| Formula | Case | Theory | Remark | Highest filled level relative to the polar Pca21 phase's (aligned at the anions) [eV] | Lowest empty level relative to the polar Pca21 phase's (aligned at the anions) [eV] |
|---|---|---|---|---|---|
| Cd-doped antipolar orthorhombic Pbca HfO₂ with 6.25% Cd on the cation sites and 3.12% charge-compensating O vacancies on the O sites | stress-free, one quasi-random Hf30Cd2O62 cell | HSE06 on r2SCAN+rVV10 geometries | not checked against measurements | -0.13 | -0.01 |